Calculated properties

CoPtSn4 (P4/mmm) by r²SCAN -> ρ × λ (worst axis) 23.0 ×10⁻¹⁶ Ω m²
Cu3Mo4O12 (R-3) by r²SCAN+U -> G 99.1 GPa, tensile modulus 259 GPa, Poisson coefficient 0.31, crystal density 6.08 g/cc, bulk modulus 222 GPa, universal anisotropy index (5G_V/G_R + K_V/K_R − 6) 0.69
Mg5Zr3 (P4/mmm) by r²SCAN -> D(E_F) 0.48 per eV per atom
PbNb5Se8 (C2/m) by r²SCAN -> average net Bader charge per Pb atom 0.79 e, average net Bader charge per Nb atom 1.33 e, average net Bader charge per Se atom -0.93 e